Calculated properties

Q: What does r2SCAN give for the (010) surface of Th5GeSe4 (Immm)?
A: The Ead of N using r²SCAN is -1.35 eV.